Calculated properties

## Na2SiO2(OH)2·5H2O (space group #4)
r²SCAN+rVV10 results
Pugh's ratio B/G: 2.20
longitudinal speed of sound: 5.64 km s⁻¹
transverse sound velocity: 3.00 km s⁻¹
mean sound velocity vm: 3.35 km s⁻¹
θD: 493 K
minimum lattice thermal conductivity: 1.6 W/mK

## Co4 Cu3 O12 Zn1 (space group #204)
r²SCAN+U results
imaginary dielectric function ε2 (interband only) at 3 eV: 9.4
imaginary dielectric function ε2 (interband only) at 5 eV: 6.7

## Ga5 Ru1 Zr1 (space group #123)
DFT-r2SCAN results
absorption cross section per unit volume of a small sphere in water from 400 to 700 nm: 14 μm²/μm³
absorption cross section per unit volume of a small sphere in water from 700 to 1350 nm: 7.2 μm²/μm³

## TiRhZn2 (space group Pmmn)
DFT-r2SCAN results
average Bader volume of Ti: 10.0 Å³
average Bader volume of Rh: 19.2 Å³
average Bader volume of Zn: 13.7 Å³

## Co5 Ge3 Mn1 (space group #193)
DFT-r2SCAN results
average Bader volume of Mn: 10.2 Å³
average Bader volume of Co: 11.2 Å³
average Bader volume of Ge: 13.5 Å³

## Co3 Mo2 Rh3 (space group #6)
DFT-r2SCAN results
maximum spin moment within an atomic sphere: 1.64 μ_B

## Cl6 Cs1 Na1 Pa1 (space group #163)
r²SCAN+rVV10 results
width of the fully spin-polarized energy window below the VBM: 3.25 eV
CBM offset between the two spin channels: 0.34 eV

## La1 Sb1 Te1 (space group #139)
r²SCAN+rVV10 results
absorption cross section per unit volume of a small sphere in water from 400 to 700 nm: 14 μm²/μm³
absorption cross section per unit volume of a small sphere in water from 700 to 1350 nm: 9.5 μm²/μm³

## Ca2PdPt (space group P4/mmm)
DFT-r2SCAN results
mean atomic volume: 21.1 A^3/atom

## NiAs-type PtSb (space group #194)
DFT-r2SCAN results
unscreened free-carrier plasma energy ħω_p: 6.52 eV
plasmonic quality factor −ε1/ε2 at 633 nm: 0.79
total solar absorptance of an opaque surface: 29 %
daylight transmission at 10 nm thickness: 25 %
mean imaginary part of the interband dielectric function from 800 to 2500 nm: 42

## Ni4 Sc1 Si4 Zr2 (space group #71)
DFT-r2SCAN results
shear modulus μ: 108 GPa
modulus of elasticity: 268 GPa
transverse contraction ratio: 0.23
crystal density: 6.11 g/cm^3
bulk modulus B: 168 GPa
universal elastic anisotropy index: 0.06

## Cd1 Pd5 Se1 (space group #123)
DFT-r2SCAN results
optical reflectivity R at 450 nm: 56 %
optical reflectivity R at 550 nm: 58 %
optical reflectivity R at 633 nm: 62 %
optical reflectivity R at 650 nm: 64 %